Calculated properties

formula; space group; case; lab value; theory; remark; result
trigonal Cd₆S₃SeTe₂; P3m1, #156; -; -; PBEsol; -; average volume per atom 28.2 Å³ per atom
rhombohedral CaGeIn₄O₈; R3m, #160; -; -; PBEsol; -; average volume per atom 13.8 Å³ per atom
rock-salt SrO; -; -0.8% biaxial strain in the (001) plane; unstrained SrO (NaCl structure, Fm-3m): smallest direct gap 5.79 eV (2 K, at X); r²SCAN; -; calculated Eg (direct) 3.833 eV
tetragonal Ni₂AuIn; P4/mmm, #123; on the lattice of Pd2AuIn; -; PBEsol; -; "basal-plane ρλ 31.91 10⁻¹⁶ Ω m²; ρλ along the c-axis 20.53 10⁻¹⁶ Ω m²"
CsCl-type NiMn; -; +0.8% uniaxial strain along [110]; -; rSCAN; -; magnetic moment per atom 2.40 μ_B/atom
tetragonal Ir₂InPb; P4/mmm, #123; on the lattice of Ir2InGa; -; HSE06; doubtful; average vF 9.491 10⁵ m/s
orthorhombic AlVO₄; Cmcm, #63; -; -; HSE06+BSE; -; "binding energy E_bind of the lowest momentum-direct exciton 1.284 eV; energy of the lowest optically active exciton 3.414 eV; RI at 589 nm (incl. excitons) 2.107"
tetragonal ScZrV₂Bi₂; I4mm, #107; -; -; PBEsol; -; lowest zone-center optical phonon frequency (negative if imaginary) 70.08 cm-1
WAlS4; Cmmm; -; -; SOGGA; -; ΔHf -0.56 eV/atom
rhombohedral ordered Sn₀.₅Ge₀.₂Si₀.₃; R3m, #160; at 3 GPa; -; PBEsol; -; lowest zone-center optical phonon frequency (negative if imaginary) 24.11 cm-1
tetragonal HfPtAu₂; P4/mmm, #123; -; -; r²SCAN; -; ΔHf -0.42 eV/atom
hexagonal V₂CPb; P6₃/mmc, #194; on the lattice of V2CSn; -; PBEsol; -; lowest zone-center optical phonon frequency (negative if imaginary) 54.81 cm-1
monoclinic Mg₂CuInSe₄; Cm, #8; -; -; HSE06; -; ΔHf -0.98 eV/atom
1T-ZrTe₂; -; +3% uniaxial strain along [11-20], other dimensions held; -; LDA (VWN); -; calculated bandgap 0.00 eV
tetragonal Ba₂IrZnN; P4/mmm, #123; -; -; HISS; -; lowest zone-center optical phonon frequency (negative if imaginary) 33.09 cm-1
monoclinic Ag₂CuAl₃; Pm, #6; -; -; EAM (force field); doubtful: it relaxed to a cell whose proportions differ from the given one's by over 8%; average volume per atom 16.0 Å³ per atom
rhombohedral CsLaTe₂; R-3m, #166; -; -; optB88-vdW; -; average volume per atom 43.6 Å³ per atom
orthorhombic Nb₅Ag; Cmmm, #65; +3% uniaxial strain along [100]; -; SG4; -; "electronic density of states near the Fermi level (within about 0.2 eV) 0.952 states/eV per atom; E(ε) − E(0) 7.217 meV atom⁻¹; applied uniaxial stress (σ > 0 for tension) 4.566 GPa"
In2Ga2As3Sb; P3m1; -1.6% uniaxial strain along [1-100]; -; PET-OMAD-S (machine-learned potential); -; "E(ε) − E(0) 1.260 meV atom⁻¹; applied uniaxial stress (σ > 0 for tension) -0.936 GPa"
monoclinic Y₂CuAl₃; Cm, #8; -; -; rev-vdW-DF2; -; average volume per atom 20.3 Å³ per atom
NbRuAs; F-43m; -; -; r²SCAN; -; average volume per atom 17.4 Å³ per atom
trigonal CaYCu₂Ge₂; P-3m1, #164; -; -; LDA; -; electronic density of states near the Fermi level (within about 0.2 eV) 0.574 states/eV per atom
Cu2TaNbO6; C2/m; -; -; PBEsol; -; "isotropic shear modulus μ (Hill approximation) 23.89 GPa; E_VRH 62.12 GPa; Γ-point frequency of the computational cell's topmost phonon branch 894.6 cm-1; CuNbO₃–CuTaO₃ mixing energy (C2/m endmembers as reference) 2.618 meV atom⁻¹; Poisson's ratio (Voigt–Reuss–Hill average) 0.300; vL (polycrystal) 3.745 km s⁻¹"
rhombohedral SbAsP₆; R3, #146; -; -; HSE06; -; calculated bandgap 1.41 eV
rhombohedral LaYBi₂; R-3m, #166; +1% biaxial strain in the (10-10) plane, other dimensions held; -; PBEsol; -; "electronic density of states near the Fermi level (within about 0.2 eV) 0.162 states/eV per atom; average vF 5.876 10⁵ m/s; E(ε) − E(0) 2.593 meV atom⁻¹; average in-plane stress (tensile positive) 1.242 GPa"
Mo3Co3Al2; R32; at 4 GPa; -; SG4; -; average volume per atom 12.9 Å³ per atom
monoclinic KAuCl₂; C2/m, #12; -; -; PBEsol; -; average volume per atom 37.6 Å³ per atom
tetragonal Hf₂CuAs₄; P-4m2, #115; -; -; LDA; doubtful: it includes the strain energy of another functional's geometry; ΔHf -0.64 eV/atom
rhombohedral GdScO₂; R-3m, #166; -; -; HSE06; -; ΔHf -2.96 eV/atom
trigonal Cs₂PdF₆; P-3m1, #164; at 20 GPa; -; r²SCAN; -; "length of lattice vector a 5.696 Å; c 4.357 Å; volumetric mass density 6.595 g cm⁻³; mean nearest-neighbour distance 2.074 Å; shortest center-to-vertex distance in the F coordination polyhedron 1.891 Å; longest F–X distance (X = first-shell neighbor) 1.891 Å"
rhombohedral TlRhF₆; R-3, #148; -; -; PET-MAD-S 1.6+D3(BJ) (machine-learned potential); -; average volume per atom 13.2 Å³ per atom
orthorhombic Cu₂MgTiS₂Se₂; Fmm2, #42; -; -; r²SCAN+rVV10; -; harmonic average of the effective mass of holes over crystal directions 0.942 m_e